Crystal  Symmetry  Case  Method  Remark  Result  measured
Ag2In  Cmcm  biaxially strained by +0.75% in the (001) plane  HISS  -  theoretical band gap 0.00 eV  -
GaAl2N3  P-3m1  +1% uniaxial strain along [11-20]  DFT-PBEsol  -  energy relative to the unstrained structure 1.191 meV per atom; σ (uniaxial, tension positive) 4.702 GPa  -
rhombohedral WS2  -  -0.5% [11-20] uniaxial strain  GFN1-xTB (tight binding)  doubtful: it relaxed to a cell whose proportions differ from the given one's by over 8%  theoretical minimum direct energy gap 2.142 eV  unstrained WS2 (3R, R3m): smallest direct gap = 2.06 eV (77 K, A exciton transition energy, exciton binding not added)
Fe2IrZn  P4/mmm  -  SevenNet-0 (machine-learned potential)  -  c11 93.54 GPa; c12 148.8 GPa; c13 126.1 GPa; c33 291.4 GPa; c44 35.47 GPa  -
ordered In0.25Ga0.75Sb  P-43m  -  SCAN  -  theoretical band gap 0.00 eV  In0.25Ga0.75Sb (alloy, F-43m): band gap = 0.5 eV (polycrystal, 300 K, electrical and optical)
L12 Au3Ni  -  -  DFT-PBEsol  -  minimum optical phonon frequency ω_min at the Γ point (imaginary modes negative) 91.45 cm-1; electron-phonon coupling parameter 0.125; mean free path le of conduction electrons at room temperature 23.24 nm  -
CsNa2LaI6  R3  -  DFT-PBEsol  -  minimum optical phonon frequency ω_min at the Γ point (imaginary modes negative) 24.73 cm-1; average high-frequency dielectric constant 3.576; polarization-averaged long-wavelength refractive index 1.891; refractive index difference ne − no 0.004  -
Au2ZnSnSe3S  Cm  -  DFT-PBEsol  -  formation energy from the elements -0.21 eV per atom  -
LiInSn2O6  R3  -  DFT-HSE06  -  theoretical band gap 3.33 eV  -
K2TeBr4I2  C2/m  -  DFT-r2SCAN  -  minimum optical phonon frequency ω_min at the Γ point (imaginary modes negative) 26.48 cm-1; average high-frequency dielectric constant 4.105; polarization-averaged long-wavelength refractive index 2.026  -
Ta4Al  I4/m  -  r2SCAN-L  -  electronic density of states near the Fermi level (within about 0.2 eV) 0.738 states/eV per atom  -
Hg3NBr3  Pm  same cell size and shape as Hg3NI3  DFT-PBEsol  without LO-TO splitting  highest Γ-point phonon frequency 546 cm-1  -
YGaN2  R3m  -  DFT-PBEsol  -  minimum optical phonon frequency ω_min at the Γ point (imaginary modes negative) 12.76 cm-1  -
wolframite InNbO4  -  -  evGW0@r2SCAN  -  theoretical band gap 5.10 eV  -
KScHf2O6  Imm2  -  DFT-PBEsol  -  hole conductivity effective mass (directional harmonic mean) 1.073 m_0  -
Au3Pd2In  P-6m2  -  DFT-PBEsol  -  resistivity ρ at 300 K 6.6 uOhm cm  -
ordered CsSr0.5Ca0.5Cl3  Fm-3m  -  DFT-HSE06  -  mean atomic volume 34.5 Å³ per atom  -
Li5HF4  R-3m  -  DFT-r2SCAN  -  mean atomic volume 8.0 Å³ per atom  -
Cs2PbCl2At2  I4/mmm  -  DFT-PBEsol  -  bulk modulus 15 GPa  -
TiMoIr3Co3  P-4m2  -  DFT-PBEsol  without LO-TO splitting  highest Γ-point phonon frequency 287 cm-1  -
cubic perovskite RbMgCl3  -  biaxially strained by +0.5% in the (110) plane  DFT-HSE06  without LO-TO splitting  highest Γ-point phonon frequency 247 cm-1  -
K2BaSnI6  R3  +0.8% [11-20] uniaxial strain  DFT-HSE06  -  mean lateral strain ε_lat -0.335 %  -
ordered Hf0.75Zr0.25O2  P1  -  BEEF-vdW  -  ΔH_mix relative to HfO2 (P21/c) and ZrO2 (P21/c) 0.702 meV per atom  -
GeO2  C2/m  -  DFT-PBEsol  -  formation energy from the elements -1.71 eV per atom  GeO2 (phase not stated): formation enthalpy = -551 kJ/mol (298 K)